{"formula": "Mg3IrO6", "sg": "R-3", "xc": "r²SCAN", "free path beyond which half of the heat is carried at 300 K by the Boltzmann equation in r2SCAN [nm]": 42.8, "share of the heat-carrying phonons' scattering that is by four-phonon collisions in r2SCAN at 300 K [%]": 4.86}